DFT results

formula, symmetry, theory, Br 4p orbital occupancy per atom, centroid of the occupied Br 4p PDOS (E_VBM = 0) [eV]
TlSrPuBr6, P-31c, r²SCAN+U, 5.5, -1.95